Task: estimate the HSE result for Cu2 Hf1 Mg1 Te4 (I$\bar{4}$2m, No. 121) (-3% biaxial strain in the (001) plane).
Answer: calculated band gap 1.5 eV